Simulation summary

formula; space group; functional; spin magnetic moment of W [μ_B]
beta-tungsten oxide (W10O29); -; r²SCAN+D3; 0.00
WTe2; Pmn21; PBE+D3; 0.00
monoclinic tungsten dioxide; -; DFT (PBE); 0.00